Q: What does PW91 give for GaTa2Sc2As (space group F222) (remark: doubtful)?
A: The density of states within about 0.2 eV of the Fermi level is 0.392 states/eV per atom.

Task: estimate the PBEsol+D3(BJ) result for face-centered cubic Au.
Answer: density of states within about 0.2 eV of the Fermi level 0.237 states/eV per atom and mean Fermi velocity 16.40 10⁵ m/s

Task: estimate the LDA result for the (110) surface of TiGeSi (space group F222) (6.4 Å film).
Answer: density of states within about 0.2 eV of the Fermi level 0.481 states/eV per atom

Q: What does PBE give for Al4Ni(110) surface (space group I4/m) (17.3 Å thin film)?
A: The density of states within about 0.2 eV of the Fermi level is 0.489 states/eV per atom.

Task: estimate the PBEsol result for MoWGe2Si2(110) surface (space group C2/m) (6.0 Å thin film).
Answer: density of states within about 0.2 eV of the Fermi level 0.649 states/eV per atom

Task: estimate the PBE result for the (100) surface of Pd2GeSi (space group Pmma) (7.3 Å film).
Answer: density of states within about 0.2 eV of the Fermi level 0.375 states/eV per atom

Q: What does LDA give for Zr3CN2(10-10) surface (space group P-3m1) (11.3 Å thin film)?
A: The density of states within about 0.2 eV of the Fermi level is 0.330 states/eV per atom.

Q: What does LDA give for VTiSi4 (space group F222)?
A: The density of states within about 0.2 eV of the Fermi level is 0.339 states/eV per atom.